At the MS1 level, Y$_{2}$PdAg (space group P4/mmm) shows a density of states within about 0.2 eV of the Fermi level of 0.720 states/eV per atom.

According to AM05, Rb$_{2}$SiF$_{2}$Cl$_{4}$ (space group C2/m) has a calculated band gap of 4.52 eV.